WFeB in #62 / r2SCAN / tungsten phonon band centre: 151 cm^-1 / iron phonon band centre: 267 cm^-1 / boron phonon band centre: 530 cm^-1